Computed values

Q: What does r2SCAN+rVV10 give for HNMe2 adsorbed on hydroxylated wurtzite ZnO(0001), with 5.6 bridging OH per nm² (not dissociated, surface concentration 0.92E14 cm-2) (remark: the slab has an unscreened polarization field; a bond of the surface opens)?
A: The shortest bond from adsorbate N to surface Zn is 2.10 Å, the shortest hydrogen bond (N-H···O, from the adsorbate's H to the acceptor) is 1.74 Å and the largest change in N-H bond length on adsorption is 0.027 Å.